| crystal | symmetry | case | functional | remark | result |
|---|---|---|---|---|---|
| TaFePt2 | I4/mmm | (100) surface, 5.7 Å film | HSE06 | doubtful | work function φ 4.95 eV |
| AlPt8(100) surface | I4/mmm | 4.1 Å thick film | HSE06 | doubtful: it includes the strain energy of another functional's geometry | surface energy γ 2.27 J m⁻² |
| Al2CoMn2B2(100) surface | Cmmm | 4.3 Å thick film | HSE06 | - | magnetization M 1.15 μ_B/atom |
| CoZrSi3(100) surface | Cmmm | 5.7 Å thick film | r2SCAN | - | surface energy γ 1.98 J m⁻² |